We ran PBE0-D3(BJ)/SMD//B3LYP-D4 on the Si(OH)2-Si bond along an edge of a ten-atom silicon cage with H caps, as on Si(100), under aqueous H2O2/HCl oxidation (3 additional explicit water molecules, 1 M preassociated etchant, stepwise oxidation) (remark: this method missed its lab check; the change with temperature is unreliable) and found that its log10 of the pseudo-first-order Eyring rate constant per bond in s⁻¹ at 80 °C and 1 mol/L preassociated etchant is -0.9. We ran LC-ωPBE-D3(BJ)/SMD//B3LYP-D4 on the aqueous cleavage of the Si-N bond of Si(NH2)2(OH)-N(SiH3)2 (a cluster model of silicon nitride) by HO2⁻ (keeping its O-O bond) (3 further explicit waters, etchant at 1 mol/L, associative path) (remark: this method missed its lab check; the change with temperature is unreliable; ωB97M-V's Si-N barriers are far below those from measured etch rates) and found that its lg(k/s⁻¹) per bond from Eyring theory at 80 °C and c(etchant) = 1 mol/L is 2.7. When the breaking of the Si-O bond in a cluster model of SiO2, Si(OSiH3)(OH)2-OSiH3, on reaction with H3PO4 in the aqueous phase (6 added explicit waters, c(etchant) = 1 mol/L, along the associative path) is calculated with LC-ωPBE-D3(BJ)/SMD//B3LYP-D4 (remark: this method missed its lab check; the change with temperature is unreliable), the lg(k/s⁻¹) per bond from Eyring theory at 80 °C and c(etchant) = 1 mol/L is 0.2 and the lg(k/s⁻¹) per bond from Eyring theory at 160 °C and c(etchant) = 1 mol/L is 0.4. When the aqueous cleavage of the Mo-N bond of MoO2(OH)-NHMoO2OH (a cluster model of the oxidised surface of a nitride of Mo) by HF with H3O⁺ (3 further explicit waters, etchant at 1 mol/L, its parts already together, a path on which the metal first binds the new group) is calculated with r2SCAN-D4/SMD//B3LYP-D4 (remark: this method missed its lab check; the change with temperature is unreliable; the metal has fewer neighbors than in many solids, so may react far more easily than its film; the metal may hold too few waters; ωB97M-V's barriers on metals are below measured ones; forms with a further bridge, which can be much lower, were left out), the log10 of the pseudo-first-order Eyring rate constant per bond in s⁻¹ at 80 °C and 1 mol/L preassociated etchant is 8.8. We ran PBE0-D3(BJ)/SMD//B3LYP-D4 on oxidation of the Ge-H bond of GeH2(SiH3)-H (SiGe cluster model) by H2O2(aq) with NH3(aq) (one-step oxidation mechanism, with 3 additional explicit waters, etchant as a preformed complex at 1 M) (remark: this method missed its lab check; the change with temperature is unreliable; B3LYP-D4 and ωB97M-V disagree, so the saddle may be misplaced; ωB97M-V's barriers for Ge and SiGe are far above those from measured etch rates) and found that its log10 of the pseudo-first-order Eyring rate constant per bond in s⁻¹ at 80 °C and 1 mol/L preassociated etchant is -8.1. We ran ωB97M-V/C-PCM//B3LYP-D4 on the oxidation by H2O2(aq) combined with F⁻ of the germanium-silicon bond in the GeH3-SiH3 cluster used to model SiGe (3 additional explicit water molecules, 1 M preassociated etchant, stepwise oxidation) (remark: this method missed its lab check; the change with temperature is unreliable; ωB97M-V's barriers for Ge and SiGe are far above those from measured etch rates) and found that its log10 of the pseudo-first-order Eyring rate constant per bond in s⁻¹ at 80 °C and 1 mol/L preassociated etchant is -1.6. We ran r2SCAN-D4/SMD//B3LYP-D4 on the cluster-model (Si10, H-capped, (111)-like) corner SiH-Si bond under oxidation by H2O2 with NH3 in aqueous solution (3 additional explicit water molecules, 1 M preassociated etchant, stepwise oxidation) (remark: this method missed its lab check; the change with temperature is unreliable) and found that its log10 of the pseudo-first-order Eyring rate constant per bond in s⁻¹ at 80 °C and 1 mol/L preassociated etchant is 2.8. We ran r2SCAN-D4/SMD//B3LYP-D4 on the reaction Si(OH)3-OH + H2O (Si–O cleavage, aq) (cluster-continuum, 1 added explicit waters, pure H2O, addition–elimination via an adduct) (remark: this method missed its lab check; the change with temperature is unreliable) and found that its log10 of the per-bond transition state theory rate in s⁻¹ at 80 °C in pure H2O is -2.3 and its log10 of the per-bond transition state theory rate in s⁻¹ at 160 °C in pure H2O is -1.0. When aqueous-phase Ti–O bond breaking by the OH⁻ anion in titanium silicate modeled by the Ti(OSiH3)2(OH)-OSiH3 cluster (explicit solvation by 3 extra waters, 1 molar etchant, hydrolytic mechanism) is calculated with ωB97M-V/C-PCM//B3LYP-D4 (remark: this method missed its lab check; the change with temperature is unreliable; the metal has fewer neighbors than in many solids, so may react far more easily than its film; the metal may hold too few waters; ωB97M-V's barriers on metals are below measured ones; forms with a further bridge, which can be much lower, were left out), the lg(k/s⁻¹) per bond from Eyring theory at 80 °C and c(etchant) = 1 mol/L is 9.6. When H3PO4-mediated hydrolysis of the Si-O bond in the Si(CH2OH)(OH)2-OSiH3 cluster (low-k film or silane monolayer model) in aqueous solution (3 added explicit waters, c(etchant) = 1 mol/L, along the associative path) is calculated with ωB97M-V/C-PCM//B3LYP-D4 (remark: this method missed its lab check; the change with temperature is unreliable), the lg(k/s⁻¹) per bond from Eyring theory at 80 °C and c(etchant) = 1 mol/L is -0.5 and the lg(k/s⁻¹) per bond from Eyring theory at 160 °C and c(etchant) = 1 mol/L is -0.1. We ran PBE0-D3(BJ)/SMD//B3LYP-D4 on the aqueous cleavage of the Si-O bond of Si(OH)2-O in the ring Si(OH)2O(SiH2O)2 (a cluster model of strained SiO2) by F⁻ with NH4⁺ (reactants plus 3 explicit H2O, preformed etchant complex conc. 1 M, associative mechanism) (remark: this method missed its lab check; the change with temperature is unreliable) and found that its log10 of the pseudo-first-order Eyring rate constant per bond in s⁻¹ at 80 °C and 1 mol/L preassociated etchant is 4.4. When Si–N bond cleavage in Si(CH3)(NH2)2-NHSiH3 (a cluster model of SiCN) by H3PO4 together with H3O⁺ in aqueous solution (reactants plus 3 explicit H2O, preformed etchant complex conc. 1 M, associative mechanism) is calculated with LC-ωPBE-D3(BJ)/SMD//B3LYP-D4 (remark: this method missed its lab check; the change with temperature is unreliable; probably overstates the barrier, as another protonated group would leave first; ωB97M-V's Si-N barriers are far below those from measured etch rates), the log10 of the pseudo-first-order Eyring rate constant per bond in s⁻¹ at 80 °C and 1 mol/L preassociated etchant is 5.9 and the log10 of the pseudo-first-order Eyring rate constant per bond in s⁻¹ at 160 °C and 1 mol/L preassociated etchant is 7.3. When the In(OH)2(H2O)-OZn(OH)(H2O)2 cluster (model of an In-, Ga-, Zn- or Sn-based oxide such as IGZO or ITO) undergoing In-O bond cleavage by HCl in aqueous solution (microsolvated by 3 additional H2O, c(preassociated etchant) = 1 mol/L, entering ligand first adds to the metal center) is calculated with r2SCAN-D4/SMD//B3LYP-D4 (remark: this method missed its lab check; the change with temperature is unreliable; the metal has fewer neighbors than in many solids, so may react far more easily than its film; the metal may hold too few waters; ωB97M-V's barriers on metals are below measured ones; forms with a further bridge, which can be much lower, were left out), the log10 of the pseudo-first-order Eyring rate constant per bond in s⁻¹ at 80 °C and 1 mol/L preassociated etchant is 8.4. We ran r2SCAN-D4/SMD//B3LYP-D4 on Zn-O bond cleavage in Zn(OH)(H2O)2-OIn(OH)2(H2O) (a cluster model for In, Ga, Zn or Sn oxides such as IGZO or ITO) by HF2⁻ in aqueous solution (microsolvated by 3 extra waters, 1 mol/L etchant, metal binds the entering ligand first) (remark: this method missed its lab check; the change with temperature is unreliable; the metal has fewer neighbors than in many solids, so may react far more easily than its film; the metal may hold too few waters; ωB97M-V's barriers on metals are below measured ones; forms with a further bridge, which can be much lower, were left out) and found that its lg(k/s⁻¹) per bond from Eyring theory at 80 °C and c(etchant) = 1 mol/L is 8.5. When the Si-N cleavage reaction in silicon nitride wet etching by aqueous HF2⁻ (model cluster SiF3-NHSi(NH2)3) (3 added explicit waters, c(etchant) = 1 mol/L, along the associative path) is calculated with ωB97M-V/C-PCM//B3LYP-D4 (remark: this method missed its lab check; the change with temperature is unreliable; another path, with a much lower barrier, may be taken instead; ωB97M-V's Si-N barriers are far below those from measured etch rates), the lg(k/s⁻¹) per bond from Eyring theory at 80 °C and c(etchant) = 1 mol/L is 4.0. We ran LC-ωPBE-D3(BJ)/SMD//B3LYP-D4 on the scission by HF(aq) with HCl(aq) of the Si–N bond in the Si(NHSiH3)(NH2)2-NH2 cluster model of SiN_x (reactants plus 3 explicit H2O, preformed etchant complex conc. 1 M, associative mechanism) (remark: this method missed its lab check; the change with temperature is unreliable; ωB97M-V's Si-N barriers are far below those from measured etch rates) and found that its log10 of the pseudo-first-order Eyring rate constant per bond in s⁻¹ at 80 °C and 1 mol/L preassociated etchant is 7.6. We ran ωB97M-V/C-PCM//B3LYP-D4 on acid hydrolysis of the Si–N bond in the SiBN cluster model SiF3-NHBH2 by aqueous H3O⁺ (3 added explicit waters, c(etchant) = 1 mol/L, along the associative path) (remark: this method missed its lab check; the change with temperature is unreliable; probably too high, as the hydronium must stay beside the bond; ωB97M-V's Si-N barriers are far below those from measured etch rates) and found that its lg(k/s⁻¹) per bond from Eyring theory at 80 °C and c(etchant) = 1 mol/L is -5.4 and its lg(k/s⁻¹) per bond from Eyring theory at 160 °C and c(etchant) = 1 mol/L is -3.7. We ran PBE0-D3(BJ)/SMD//B3LYP-D4 on oxidation by aqueous ClO⁻ of the Ge–Ge bond in germanium modeled as a Ge(GeH3)3–GeH3 cluster (single-step oxidation in 1 M etchant, 3 extra water molecules treated explicitly) (remark: this method missed its lab check; the change with temperature is unreliable; only the oxidant's O transfer was searched, and its Cl transfer may be much faster; ωB97M-V's barriers for Ge and SiGe are far above those from measured etch rates) and found that its lg(k/s⁻¹) per bond from Eyring theory at 80 °C and c(etchant) = 1 mol/L is -3.7. When acid hydrolysis of the Ga–N bond in the GaN cluster model Ga(OH)2(H2O)-NH2 by aqueous H3O⁺ (explicit solvation by 3 extra waters, 1 molar etchant, hydrolytic mechanism) is calculated with ωB97M-V/C-PCM//B3LYP-D4 (remark: this method missed its lab check; the change with temperature is unreliable; the metal has fewer neighbors than in many solids, so may react far more easily than its film; the metal may hold too few waters; ωB97M-V's barriers on metals are below measured ones), the lg(k/s⁻¹) per bond from Eyring theory at 80 °C and c(etchant) = 1 mol/L is 5.4. When the aqueous reaction Si(OH)3-OH + H3PO4 (Si-O bond cleavage) (6 added explicit waters, c(etchant) = 1 mol/L, along the associative path) is calculated with LC-ωPBE-D3(BJ)/SMD//B3LYP-D4 (remark: this method missed its lab check; the change with temperature is unreliable), the lg(k/s⁻¹) per bond from Eyring theory at 80 °C and c(etchant) = 1 mol/L is 1.4 and the lg(k/s⁻¹) per bond from Eyring theory at 160 °C and c(etchant) = 1 mol/L is 1.5. When the aqueous cleavage of the Si-Cl bond of Si(SiH3)3-Cl (a cluster model of silicon after a halogen's etch) by F⁻ (6 further explicit waters, etchant at 1 mol/L, associative path) is calculated with LC-ωPBE-D3(BJ)/SMD//B3LYP-D4 (remark: this method missed its lab check; the change with temperature is unreliable; rough, as its top isn't a saddle), the lg(k/s⁻¹) per bond from Eyring theory at 80 °C and c(etchant) = 1 mol/L is 7.6. We ran r2SCAN-D4/SMD//B3LYP-D4 on In–N bond cleavage in In(OH)F(H2O)-NHIn(OH)2(H2O) (a cluster model of InN) by HF together with H3O⁺ in aqueous solution (microsolvated by 3 additional H2O, c(preassociated etchant) = 1 mol/L, entering ligand first adds to the metal center) (remark: this method missed its lab check; the change with temperature is unreliable; the metal has fewer neighbors than in many solids, so may react far more easily than its film; the metal may hold too few waters; ωB97M-V's barriers on metals are below measured ones; forms with a further bridge, which can be much lower, were left out) and found that its log10 of the pseudo-first-order Eyring rate constant per bond in s⁻¹ at 80 °C and 1 mol/L preassociated etchant is 2.2. When the aqueous cleavage of the Si-O bond of Si(NH2)2(OH)-OSiH3 (a cluster model of silicon oxynitride) by HO2⁻ (keeping its O-O bond) (3 added explicit waters, c(etchant) = 1 mol/L, along the associative path) is calculated with ωB97M-V/C-PCM//B3LYP-D4 (remark: this method missed its lab check; the change with temperature is unreliable; probably overstates the barrier, as another protonated group would leave first), the lg(k/s⁻¹) per bond from Eyring theory at 80 °C and c(etchant) = 1 mol/L is 3.5. When Si-O bond scission in Si(OH)3-OHf(OH)3 (Hf silicate cluster model) by aqueous F⁻ (3 added explicit waters, c(etchant) = 1 mol/L, along the associative path) is calculated with LC-ωPBE-D3(BJ)/SMD//B3LYP-D4 (remark: this method missed its lab check; the metal has fewer neighbors than in many solids, so may react far more easily than its film; the metal may hold too few waters; forms with a further bridge, which can be much lower, were left out), the lg(k/s⁻¹) per bond from Eyring theory at 25 °C and c(etchant) = 1 mol/L is 2.4. We ran r2SCAN-D4/SMD//B3LYP-D4 on the aqueous cleavage of the Si-O bond of Si(OH)2-O in the ring Si(OH)2O(SiH2O)2 (a cluster model of strained SiO2) by two HF (reactants plus 3 explicit H2O, preformed etchant complex conc. 1 M, associative mechanism) (remark: this method missed its lab check; the change with temperature is unreliable) and found that its log10 of the pseudo-first-order Eyring rate constant per bond in s⁻¹ at 80 °C and 1 mol/L preassociated etchant is 4.0. When the aqueous reaction of HF with NbO(OH)2-NHNbO(OH)2 (a model cluster for the oxidised surface of niobium nitride) that breaks the Nb–N bond (microsolvated by 3 extra waters, 1 mol/L etchant, metal binds the entering ligand first) is calculated with r2SCAN-D4/SMD//B3LYP-D4 (remark: this method missed its lab check; the change with temperature is unreliable; the metal has fewer neighbors than in many solids, so may react far more easily than its film; the metal may hold too few waters; ωB97M-V's barriers on metals are below measured ones; forms with a further bridge, which can be much lower, were left out), the lg(k/s⁻¹) per bond from Eyring theory at 80 °C and c(etchant) = 1 mol/L is 8.8. We ran r2SCAN-D4/SMD//B3LYP-D4 on Ge-Si bond breaking by OH⁻(aq) in SiGe modeled as a GeH2F-SiH3 cluster (3 added explicit waters, c(etchant) = 1 mol/L, along the associative path) (remark: this method missed its lab check; the change with temperature is unreliable; ωB97M-V's barriers for Ge and SiGe are far above those from measured etch rates) and found that its lg(k/s⁻¹) per bond from Eyring theory at 80 °C and c(etchant) = 1 mol/L is -1.1. When Si–C scission (cluster: Si(OH)3-CH3, model for: low-k SiCOH, etchant: aq. F⁻) (2 added explicit waters, c(etchant) = 1 mol/L, along the associative path) is calculated with LC-ωPBE-D3(BJ)/SMD//B3LYP-D4 (remark: this method missed its lab check; the change with temperature is unreliable), the lg(k/s⁻¹) per bond from Eyring theory at 80 °C and c(etchant) = 1 mol/L is -12.1. We ran PBE0-D3(BJ)/SMD//B3LYP-D4 on the aqueous oxidation of the Si-Ge bond of Si(GeH3)3-GeH3 (a cluster model of SiGe) by H2O2 with HCl (3 further explicit waters, etchant at 1 mol/L, its parts already together, one-step oxidation) (remark: this method missed its lab check; the change with temperature is unreliable; ωB97M-V's barriers for Ge and SiGe are far above those from measured etch rates) and found that its log10 of the pseudo-first-order Eyring rate constant per bond in s⁻¹ at 80 °C and 1 mol/L preassociated etchant is -8.6. We ran PBE0-D3(BJ)/SMD//B3LYP-D4 on the aqueous cleavage of the Si-P bond of SiH2(OH)-PH2 (a cluster model of phosphorus-doped silicon) by acid hydrolysis with H3O⁺ (3 further explicit waters, etchant at 1 mol/L, direct path with no adduct) (remark: this method missed its lab check; the change with temperature is unreliable; probably too high, as the hydronium must stay beside the bond) and found that its lg(k/s⁻¹) per bond from Eyring theory at 80 °C and c(etchant) = 1 mol/L is 1.7 and its lg(k/s⁻¹) per bond from Eyring theory at 160 °C and c(etchant) = 1 mol/L is 2.1. We ran r2SCAN-D4/SMD//B3LYP-D4 on the aqueous cleavage of the Ti-O bond of Ti(OSiH3)2(OH)-OSiH3 (a cluster model of a silicate of Ti) by acid hydrolysis with H3O⁺ (3 further explicit waters, etchant at 1 mol/L, hydrolysis) (remark: this method missed its lab check; the change with temperature is unreliable; the metal has fewer neighbors than in many solids, so may react far more easily than its film; the metal may hold too few waters; ωB97M-V's barriers on metals are below measured ones; forms with a further bridge, which can be much lower, were left out) and found that its lg(k/s⁻¹) per bond from Eyring theory at 80 °C and c(etchant) = 1 mol/L is 3.1 and its lg(k/s⁻¹) per bond from Eyring theory at 160 °C and c(etchant) = 1 mol/L is 2.8. When the Si-N cleavage reaction in silicon nitride wet etching by aqueous H2F3⁻ (model cluster Si(NHSiH3)(OH)2-NHSiH3) (3 added explicit waters, c(etchant) = 1 mol/L, along the associative path) is calculated with PBE0-D3(BJ)/SMD//B3LYP-D4 (remark: this method missed its lab check; the change with temperature is unreliable; ωB97M-V's Si-N barriers are far below those from measured etch rates), the lg(k/s⁻¹) per bond from Eyring theory at 80 °C and c(etchant) = 1 mol/L is 2.9.